Q: What does r²SCAN give for substitutional Co at the Ni site of the Σ5 (310)[001] symmetric tilt grain boundary in CsCl-type NiAl (one solute per 0.78 nm² of GB, occupying the Ni site that is most compressed) (remark: not checked against measurements)?
A: The impurity segregation energy with respect to a substitutional lattice site in bulk NiAl (negative if bound) is -0.02 eV.

Task: estimate the r²SCAN result for P_Al at the NiAl(110)/α-quartz SiO<sub>2</sub>(0001) coincidence interface with O-terminated SiO<sub>2</sub> (solute occupying the most open Al site, one per 1.74 nm², surface cells matched 15:8, rotated by 30°, SiO<sub>2</sub> strained 2.9% and 0.8%) (remark: not checked against measurements; an idealized interface, with no sites tried inside the SiO2; the partner has distorted).
Answer: impurity segregation energy with respect to a substitutional lattice site in bulk NiAl (negative if bound) -1.45 eV